Simulation summary

Q: What does DFT (r2SCAN) give for SrB4O6F2 (P-1, #2)?
A: The static dielectric constant is 5.

Task: estimate the DFT (r2SCAN) result for Zn2PdO4 (Imma, #74) (600 K).
Answer: median free path (heat carriers) 46 nm, median speed (heat carriers) 3.0 km/s and median lifetime (heat carriers) 14 ps

Task: estimate the HSE06 + SOC result for n-type conduction in GeF3 (Fm-3m, #225).
Answer: Seebeck coefficient at 300 K (doping 1e+18 per cm³) -528 μV/K, Seebeck coefficient at 300 K (doping 1e+19 per cm³) -331 μV/K, Seebeck coefficient at 300 K (doping 1e+20 per cm³) -150 μV/K and Seebeck coefficient at 300 K (doping 1e+21 per cm³) -40 μV/K

Q: What does r²SCAN+rVV10 and r²SCAN give for Cs3Lu2Cl9 (R-3c, #167)?
A: The strongest infrared line is 271 cm-1, the strongest infrared line's intensity is 492 km/mol, the total infrared intensity is 1578 km/mol and the highest polar longitudinal frequency is 298 cm-1.

Task: estimate the DFT (r2SCAN) result for RbSm3F10 (Fm-3m, #225).
Answer: nearest neighbours (Sm–F) 2.27 Å and nearest neighbours (Rb–F) 2.86 Å

Q: What does r²SCAN + SOC give for n-type conduction in Cu2GeO3 (Cc, #9) (remark: The undoped crystal's own electrons and holes change the coefficient by 10 μV/K or more up to 10¹⁸ per cm³ at 300 K, up to 10¹⁹ at 600 K and up to 10²⁰ at 900 K, and the second set's often at heavier doping and lower temperature too. Those values hang on the gap, and on giving electrons and holes the same relaxation time. r2SCAN usually makes a gap too narrow. HSE06 gives these bands a gap of 1.53 eV)?
A: The Seebeck coefficient at 900 K (doping 1e+18 per cm³) is -200 μV/K, the Seebeck coefficient at 900 K (doping 1e+19 per cm³) is -201 μV/K, the Seebeck coefficient at 900 K (doping 1e+20 per cm³) is -182 μV/K and the Seebeck coefficient at 900 K (doping 1e+21 per cm³) is -63 μV/K.

Task: estimate the DFT (r2SCAN) result for SrSi(BO3)2 (R-3, #148).
Answer: highest phonon frequency 1429 cm-1, highest longitudinal phonon frequency at gamma 1429 cm-1, mean phonon frequency 578 cm-1, Debye temperature of the mean phonon frequency 1109 K, widest phonon gap 210 cm-1 and zero point energy 107.6 meV/atom

Task: estimate the r²SCAN+rVV10 result for Ba2ZnAsN (P2_1/m, #11).
Answer: isochoric specific heat at 298 K 0.271 J/(g K)

Task: estimate the DFT (r2SCAN) result for sodium thioarsenite (Na3AsS3) (P2_13, #198) (remark: signs depend on the cell's orientation).
Answer: second-harmonic coefficient (d14) 0.42 pm/V

Q: What does r²SCAN + SOC give for Y3PO3 (C2/m, #12)?
A: The undoped Seebeck coefficient with scattering by density of states (900 K) is 975 μV/K.

Q: What does r²SCAN + SOC give for hole carriers in stillwellite-type strontium borophosphate?
A: The Seebeck coefficient at 900 K (doping 1e+18 per cm³) is 739 μV/K, the Seebeck coefficient at 900 K (doping 1e+19 per cm³) is 541 μV/K, the Seebeck coefficient at 900 K (doping 1e+20 per cm³) is 342 μV/K and the Seebeck coefficient at 900 K (doping 1e+21 per cm³) is 136 μV/K.

Q: What does DFT (r2SCAN) give for Ca4BiAsO (I4mm, #107)?
A: The vibrational free energy (50 K) is 33 meV/atom, the vibrational free energy (100 K) is 28 meV/atom, the vibrational free energy (200 K) is 9 meV/atom, the vibrational free energy (298 K) is -21 meV/atom, the vibrational free energy (600 K) is -155 meV/atom and the vibrational free energy (1000 K) is -392 meV/atom.